Calculated properties

SevenNet-l3i5 (machine-learned potential) predicts that monoclinic GeSiO₄ (C2) (+3% biaxial strain in the (001) plane) has a strain energy of 6.058 meV atom⁻¹ and an average in-plane normal stress (+ tensile, − compressive) of 1.962 GPa.
PBE+D3(BJ) gives orthorhombic WMoSe₄ (Pmmn) (-3% uniaxial strain along [001]) a strain energy of 10.88 meV atom⁻¹ and a uniaxial normal stress (compression negative) of -5.990 GPa.
LDA predicts that rhombohedral GaS (R-3m) (-3% uniaxial strain along [1-100]) has a strain energy of 6.335 meV atom⁻¹ and a uniaxial normal stress (compression negative) of -3.263 GPa.
MACE-MPA-0 (machine-learned potential) gives trigonal In₃PAsSb (P3m1) (+3% shear strain between [1-100] and [0001]) a strain energy of 1.368 meV atom⁻¹ and a shear component of the stress tensor of 0.473 GPa.
PBEsol predicts that a 2D form of VS₂ (+1.6% biaxial strain in its plane) has a strain energy of 4.755 meV atom⁻¹ and a mean in-plane stress (σxx + σyy)/2 (negative in compression) of 1.714 N/m.
SevenNet-l3i5 (machine-learned potential) predicts that a 2D form of NbWSe₄ (+1% biaxial strain in its plane) has a strain energy of 2.294 meV atom⁻¹ and a mean in-plane stress (σxx + σyy)/2 (negative in compression) of 1.081 N/m.
PET-OMat-S (machine-learned potential) predicts that hexagonal Ge₃Si₃N₈ (P-6) (-3% biaxial strain in the (0001) plane, other dimensions held) has a strain energy of 32.53 meV atom⁻¹ and an average in-plane normal stress (+ tensile, − compressive) of -15.52 GPa.
r²SCAN+rVV10 predicts that K2ClBr (R-3m) (-1% biaxial strain in the (0001) plane) has a strain energy of 0.609 meV atom⁻¹ and an average in-plane normal stress (+ tensile, − compressive) of -0.252 GPa.
PBEsol predicts that rhombohedral TiNiSi₄ (R-3m) (-4.5% uniaxial strain along [1-100], other dimensions held) (remark: doubtful) has a strain energy of 22.33 meV atom⁻¹.
MACE-MPA-0 (machine-learned potential) predicts that rhombohedral CoNiSi₄ (R-3m) (+2% uniaxial strain along [11-20], other dimensions held) has a strain energy of 4.422 meV atom⁻¹ and a uniaxial normal stress (compression negative) of 5.173 GPa.
PBE predicts that karrooite (MgTi₂O₅) (Cmcm) (-1% biaxial strain in the (001) plane) has a strain energy of 2.682 meV atom⁻¹ and an average in-plane normal stress (+ tensile, − compressive) of -3.635 GPa.
PBE predicts that monoclinic InGa₃As₂Sb₂ (Pm) (-1% biaxial strain in the (001) plane) has a strain energy of 1.938 meV atom⁻¹ and an average in-plane normal stress (+ tensile, − compressive) of -1.036 GPa.
PBE gives orthorhombic Li₃VO₄ (Pmn2₁) (+1.6% uniaxial strain along [010], other dimensions held) a strain energy of 0.693 meV atom⁻¹ and a uniaxial normal stress (compression negative) of 1.752 GPa.
MACE-MPA-0 (machine-learned potential) predicts that hexagonal HfOs₂ (P6₃/mmc) (+0.75% uniaxial strain along [11-20]) has a strain energy of 0.700 meV atom⁻¹ and a uniaxial normal stress (compression negative) of 1.781 GPa.
MACE-MPA-0 (machine-learned potential) predicts that tetragonal AgCuGa₂Se₄ (I-4) (-0.75% uniaxial strain along [110]) has a strain energy of 0.233 meV atom⁻¹ and a uniaxial normal stress (compression negative) of -0.413 GPa.
PBE+SOC gives tetragonal Mg₇La (P4/mmm) (+2% biaxial strain in the (001) plane) (remark: doubtful: it includes the strain energy of another functional's geometry) a strain energy of 0.894 meV atom⁻¹.